an O vacancy near the interface of orthorhombic Hf0.5Zr0.5O2(100) on amorphous SiO2, 1.9 Å into the amorphous SiO2 from interface 1, at a site bonded to 2 Si by HSE (remark: one site in one model; the defect moves or rebonds away from this site; a nearby site is lower; a lower state of another sort isn't counted; not converged with the cell's size; this method missed its lab check) → Fermi energy, from the orthorhombic Hf<sub>0.5</sub>Zr<sub>0.5</sub>O<sub>2</sub> VBM, at which charge states +2 and 0 are equally stable 2.43 eV, transition level below conduction band of orthorhombic Hf0.5Zr0.5O2 (+2/0) 3.13 eV, +2/0 trap level above the valence band edge of amorphous SiO<sub>2</sub> 2.95 eV, CTL (+2/0) depth below the a-SiO<sub>2</sub> CBM 4.52 eV